Zr₂MoGe₂ (space group P4/mbm, #127) / HISS+SOC / N(E) within ~0.2 eV of EF 0.216 states/eV per atom
La4Sn3 (space group I-43d) / PET-OMAD-S (machine-learned potential) / elastic tensor component C11 83.34 GPa / elastic tensor component C12 31.06 GPa / elastic tensor component C44 -5.08 GPa
β-Ba₂TiO₄, Cs-on-Ba substitution (CsBa) (6-fold site), site fraction 1/8 / PBEsol+U / calculated largest gap near EF 3.448 eV / calculated HOMO-LUMO gap 0.574 eV
Co₃Ga₂ (space group P4/mmm, #123), (110) surface, film thickness 4.0 Å / DFT (PBEsol) / N(E) within ~0.2 eV of EF 1.373 states/eV per atom / spin polarisation of the electronic states near the Fermi level -63.55 % / highest spin magnetic moment among all atomic sites 1.834 μ_B